## InGaZnO4 (P2/m), Co on Ga's site, Ga and Zn ordered in rows, charge +1, spin 3/2, about Cs symmetry, nucleus: In with 6 O at 2.15 to 2.31 Å, 3.68 Å from the atom with the most spin
r²SCAN on HSE06 geometries results
remark: the ground state is unsure
C_Q(¹¹⁵In): 213 MHz
net unpaired spin inside the atomic Voronoi polyhedron: 0.000 electrons

## HfO2 (amorphous, 6.7 surface OH per nm²), C atom (in C2F3O2; bonded to 3 F and C) of reacted CF3COOH (split into C2F3O2 (on Hf) and H (on O)), surface concentration Γ = 0.84 nm⁻²
r²SCAN ΔSCF on r²SCAN+rVV10 geometries results
remark: its lab check passed, but had no case like this; one small patch, and a learned potential made the glass; other products may be lower
BE(C 1s) relative to E_vac of the surface prior to adsorption (single-line experimental calibration): 297.33 eV